Simulation summary

Crystal & Symmetry & System & Theory & Remark & Result \\
\hline
AgFeH4 & Cmmm & - & DFT (LDA) & - & density of electronic states g(E) within roughly 0.2 eV on either side of the Fermi level 0.510 states/eV per atom; spin polarization near E$_F$ -72.11 %; highest spin magnetic moment among all atomic sites 1.545 μ_B \\
SrRu2NbO6 & Fm-3m & - & DFT-PBEsol & - & density of electronic states g(E) within roughly 0.2 eV on either side of the Fermi level 0.854 states/eV per atom \\
B2 AuMn & - & - & DFT-PBE & not the ground state & density of electronic states g(E) within roughly 0.2 eV on either side of the Fermi level 0.568 states/eV per atom; avg. Fermi velocity v$_F$ 6.581 10⁵ m/s; spin polarization near E$_F$ -42.33 %; G$_{VRH}$ 36.25 GPa; Young's modulus E in the Hill approximation 98.55 GPa; C11 135.5 GPa \\
InGa$_2$As$_2$Bi & P3m1 & - & WC & - & density of electronic states g(E) within roughly 0.2 eV on either side of the Fermi level 0.184 states/eV per atom \\
CuIn$_4$AuSn$_4$ & C2 & - & DFT-PBEsol & doubtful: the k-mesh, or the interpolation on it, may be too coarse & density of electronic states g(E) within roughly 0.2 eV on either side of the Fermi level 0.382 states/eV per atom \\
La2Ge & P63/mmc & - & LAK & - & density of electronic states g(E) within roughly 0.2 eV on either side of the Fermi level 1.275 states/eV per atom \\
FeCoPtNi5 & P4/mmm & +2.4% uniaxial strain along [110] & DFT-PBE & - & density of electronic states g(E) within roughly 0.2 eV on either side of the Fermi level 1.208 states/eV per atom; spin polarization near E$_F$ -69.34 %; highest spin magnetic moment among all atomic sites 2.885 μ_B; total energy per atom referenced to zero strain 4.777 meV/atom; uniaxial normal stress (compression negative) 5.267 GPa \\
Sn2CGe & Pmn21 & - & PBEsol+D3 & - & density of electronic states g(E) within roughly 0.2 eV on either side of the Fermi level 0.090 states/eV per atom \\
LaZn & Pm$\bar{3}$m & - & DFT-PBE & - & density of electronic states g(E) within roughly 0.2 eV on either side of the Fermi level 1.067 states/eV per atom; avg. Fermi velocity v$_F$ 4.010 10⁵ m/s; G$_{VRH}$ 25.77 GPa; Young's modulus E in the Hill approximation 65.35 GPa; C11 68.89 GPa; C12 35.96 GPa \\
RhIrO4 & Cmmm & +0.8% uniaxial strain along [001] & DFT-r2SCAN & - & density of electronic states g(E) within roughly 0.2 eV on either side of the Fermi level 0.498 states/eV per atom \\
TiMo$_3$CN$_3$ & P3m1 & (0001) biaxial strain, ε = -1.6% & DFT-r2SCAN & - & density of electronic states g(E) within roughly 0.2 eV on either side of the Fermi level 0.286 states/eV per atom; total energy per atom referenced to zero strain 12.12 meV/atom; average in-plane normal stress (+ tensile, − compressive) -12.33 GPa \\
Fe$_3$CoMnNi & P4mm & +2.4% shear deformation between [001] and [110] & DFT (LDA) & doubtful & density of electronic states g(E) within roughly 0.2 eV on either side of the Fermi level 1.581 states/eV per atom \\
Hf3C2 & P63/mmc & at 8 GPa & DFT-PBEsol & - & density of electronic states g(E) within roughly 0.2 eV on either side of the Fermi level 0.220 states/eV per atom \\
In$_2$GaNAs$_2$ & P3m1 & at a pressure of 4.5 GPa & r2SCAN+rVV10 & - & density of electronic states g(E) within roughly 0.2 eV on either side of the Fermi level 0.137 states/eV per atom \\
PbTa4C4Sn & P3m1 & on the lattice of GeTa4C4Sn & DFT-PBEsol & - & density of electronic states g(E) within roughly 0.2 eV on either side of the Fermi level 0.218 states/eV per atom \\
TiS$_2$ & P$\bar{3}$m1 & - & GFN1-xTB (tight binding) & doubtful: it relaxed to a cell whose proportions differ from the given one's by over 8% & density of electronic states g(E) within roughly 0.2 eV on either side of the Fermi level 0.361 states/eV per atom; avg. Fermi velocity v$_F$ 1.008 10⁵ m/s \\